First-principles data

silicon monoselenide in No. 12; vdW-DF-cx; volume per atom 25 A^3/atom
Cr3Mo2O12 in Pbcn, (100) surface; r2SCAN meta-GGA (remark: may be polar); surface energy 1.2 J/m²
Ni4Cu20Be22PbSn in No. 99; r2SCAN meta-GGA; volume per atom 10 A^3/atom
Ba6Sr4V6O25(10-10) surface in No. 143; r2SCAN meta-GGA (remark: perhaps lowered by a distortion); surface energy 0.7 J/m²